[r²SCAN+rVV10] BaNiPoO6 in P312, (0001) surface, no spin: IP = 3.95 eV
[vdW-DF-cx] GeO3Sn (0001) in R-3: IP = 5.25 eV
[r2SCAN] Li2N2Ti (0001) in P-3m1: IP = 2.07 eV
[r²SCAN+rVV10] KF in Fm-3m, (100) surface: IP = 6.39 eV [experiment: KF (Fm-3m): ionisation energy = 10.44 eV (photoelectric threshold)]
[r2SCAN] aluminum antimonate (100) in I4_1md: IP = 7.95 eV
[r²SCAN+rVV10] h-boron nitride (0001) in P6_3/mmc: IP = 6.07 eV
[r²SCAN+rVV10] CsYZn2Se4 in C2/m, (001) surface: IP = 3.61 eV
[r²SCAN+rVV10] Ba2RuH6 in Fm-3m, (111) surface: IP = 2.87 eV
[r2SCAN] N2NdPaSe (011) in Pnnm (remark: 4f levels left out): IP = 5.27 eV
[r²SCAN+rVV10] BiCuSe2 in P63mc, (10-10) surface: IP = 4.84 eV
[r²SCAN+rVV10] rubidium oxide (0001) in P-3m1: IP = 1.43 eV